Calculations on the (11-20) surface of NiAl3 [R-3m] (7.0 Å film) with DFT-PBEsol yield a D(E) averaged from about 0.2 eV below to about 0.2 eV above E$_F$ of 0.510 states/eV per atom.

Calculations on an orthorhombic CoNiGe$_2$(010) slab [Pmn2$_1$] (10.5 Å thick) with DFT-PBEsol yield a D(E) averaged from about 0.2 eV below to about 0.2 eV above E$_F$ of 0.801 states/eV per atom.

Calculations on the (010) surface of Ni2GeSi [Pmc21] (11.5 Å film) with DFT-PBEsol yield a D(E) averaged from about 0.2 eV below to about 0.2 eV above E$_F$ of 0.530 states/eV per atom.

With DFT-PBEsol, we obtain for a cubic CaHfIrZn(110) slab [F$\bar{4}$3m] (4.7 Å thick) a D(E) averaged from about 0.2 eV below to about 0.2 eV above E$_F$ of 1.125 states/eV per atom.

Calculations on a cubic Co(111) slab [Fm$\bar{3}$m] (6.0 Å thick) with DFT-PBEsol yield a D(E) averaged from about 0.2 eV below to about 0.2 eV above E$_F$ of 1.219 states/eV per atom, a spin polarization P close to the Fermi level of -76.96 % and a maximum site-projected spin moment of 1.819 μ_B.

Calculations on a hexagonal Ge$_3$C(11$\bar{2}$0) slab [P$\bar{6}$m2] (5.5 Å thick) with PBE+D3(BJ) (remark: doubtful) yield a D(E) averaged from about 0.2 eV below to about 0.2 eV above E$_F$ of 0.220 states/eV per atom.

With WC, we obtain for an orthorhombic MoP$_2$(010) slab [Cmc2$_1$] (5.6 Å thick) a D(E) averaged from about 0.2 eV below to about 0.2 eV above E$_F$ of 0.591 states/eV per atom.

Calculations on the (111) surface of L12 La3In [Pm-3m] (5.9 Å film) with DFT-PBE yield a D(E) averaged from about 0.2 eV below to about 0.2 eV above E$_F$ of 1.389 states/eV per atom.

With DFT (LDA), we obtain for an orthorhombic HfWO$_4$(100) slab [Cmmm] (10.1 Å thick) a D(E) averaged from about 0.2 eV below to about 0.2 eV above E$_F$ of 0.439 states/eV per atom.

Calculations on the (001) surface of Cu2NiSn [Cmcm] (8.7 Å film) with RPBE (remark: doubtful) yield a D(E) averaged from about 0.2 eV below to about 0.2 eV above E$_F$ of 0.459 states/eV per atom.

With r2SCAN+rVV10, we obtain for TaC [F-43m] a D(E) averaged from about 0.2 eV below to about 0.2 eV above E$_F$ of 0.319 states/eV per atom and an average band velocity magnitude at E$_F$ of 7.612 10⁵ m/s.

With DFT-PBE, we obtain for a film with its surfaces parallel to the (0001) planes of InAl$_3$ (approximately 8 Å thick, with Y on the outermost In sites) (remark: doubtful) a D(E) averaged from about 0.2 eV below to about 0.2 eV above E$_F$ of 0.710 states/eV per atom.

With DFT-PBE, we obtain for the (10-10) surface of L11 PtCu [R-3m] (6.3 Å film) a D(E) averaged from about 0.2 eV below to about 0.2 eV above E$_F$ of 0.846 states/eV per atom.

Calculations on a monoclinic Nb$_2$Cr$_2$CN(010) slab [P2$_1$/m] (4.6 Å thick) with DFT-PBEsol (remark: doubtful) yield a D(E) averaged from about 0.2 eV below to about 0.2 eV above E$_F$ of 0.768 states/eV per atom, a spin polarization P close to the Fermi level of 29.54 % and a maximum site-projected spin moment of 1.928 μ_B.

Calculations on the (010) surface of Fe4Ni [Fmmm] (7.8 Å film) with DFT-PBEsol yield a D(E) averaged from about 0.2 eV below to about 0.2 eV above E$_F$ of 1.060 states/eV per atom and a maximum site-projected spin moment of 2.713 μ_B.

Calculations on the (100) surface of CoNiSi4 [C2/m] (6.2 Å film) with DFT-r2SCAN (remark: doubtful) yield a D(E) averaged from about 0.2 eV below to about 0.2 eV above E$_F$ of 0.223 states/eV per atom.

With DFT-PBEsol, we obtain for the (110) surface of rock-salt ScN [Fm-3m] (14.2 Å film) a D(E) averaged from about 0.2 eV below to about 0.2 eV above E$_F$ of 0.056 states/eV per atom.

With DFT-PBEsol, we obtain for monoclinic Zr$_4$CN$_3$ [C2/m] a D(E) averaged from about 0.2 eV below to about 0.2 eV above E$_F$ of 0.282 states/eV per atom.

With DFT-PBEsol, we obtain for a trigonal Ti$_2$NCl(10$\bar{1}$0) slab [P$\bar{3}$m1] (5.3 Å thick) (remark: doubtful) a D(E) averaged from about 0.2 eV below to about 0.2 eV above E$_F$ of 0.449 states/eV per atom.

Calculations on 1T-TaS$_2$ with DFT-r2SCAN yield a D(E) averaged from about 0.2 eV below to about 0.2 eV above E$_F$ of 0.451 states/eV per atom and an average band velocity magnitude at E$_F$ of 5.762 10⁵ m/s.

With DFT-PBEsol, we obtain for D0a NbNi$_3$ a D(E) averaged from about 0.2 eV below to about 0.2 eV above E$_F$ of 0.647 states/eV per atom.

With optB88-vdW, we obtain for the (110) surface of WMoSi4 [P4/mmm] (6.8 Å film) a D(E) averaged from about 0.2 eV below to about 0.2 eV above E$_F$ of 0.604 states/eV per atom.

With DFT (LDA), we obtain for orthorhombic ScNbSi$_2$ [Pmc2$_1$] a D(E) averaged from about 0.2 eV below to about 0.2 eV above E$_F$ of 0.269 states/eV per atom.

Calculations on a hexagonal TaNbC$_2$(11$\bar{2}$0) slab [P$\bar{6}$m2] (4.5 Å thick) with DFT-PBE yield a D(E) averaged from about 0.2 eV below to about 0.2 eV above E$_F$ of 0.596 states/eV per atom.

With DFT-PBE, we obtain for rock salt SiC [Fm$\bar{3}$m] a D(E) averaged from about 0.2 eV below to about 0.2 eV above E$_F$ of 0.148 states/eV per atom and an average band velocity magnitude at E$_F$ of 5.138 10⁵ m/s.

Calculations on a film with its surfaces parallel to the (100) planes of Nb$_2$Mo$_3$ (~13 Å slab cut parallel to {211} of the cubic parent structure, with Re occupying the outermost Mo sites) with DFT (LDA) yield a D(E) averaged from about 0.2 eV below to about 0.2 eV above E$_F$ of 0.740 states/eV per atom.

Calculations on the (110) surface of V2N [I41/amd] (4.2 Å film) with DFT-PBEsol yield a D(E) averaged from about 0.2 eV below to about 0.2 eV above E$_F$ of 1.169 states/eV per atom.

Calculations on Fe3CoPdNi [Amm2] with r2SCAN+rVV10 yield a D(E) averaged from about 0.2 eV below to about 0.2 eV above E$_F$ of 0.737 states/eV per atom, a spin polarization P close to the Fermi level of -65.86 % and a maximum site-projected spin moment of 2.967 μ_B.

Calculations on a film with its surfaces parallel to the (110) planes of InN (slab thickness of about 8 Å) with PBE+D3(BJ) yield a D(E) averaged from about 0.2 eV below to about 0.2 eV above E$_F$ of 0.239 states/eV per atom.

With optB88-vdW, we obtain for a film with its surfaces parallel to the (001) planes of LiTiO$_2$ (approximately 8 Å thick, with In on the outermost Ti sites) a D(E) averaged from about 0.2 eV below to about 0.2 eV above E$_F$ of 0.218 states/eV per atom.

With DFT-PBEsol, we obtain for a tetragonal BaIr$_2$P$_2$(101) slab [I4/mmm] (3.8 Å thick) a D(E) averaged from about 0.2 eV below to about 0.2 eV above E$_F$ of 1.041 states/eV per atom.

With DFT-PBEsol, we obtain for a L12 Ni$_3$Mn(111) slab [Pm$\bar{3}$m] (8.1 Å thick) a D(E) averaged from about 0.2 eV below to about 0.2 eV above E$_F$ of 1.174 states/eV per atom, a spin polarization P close to the Fermi level of -17.35 % and a maximum site-projected spin moment of 3.418 μ_B.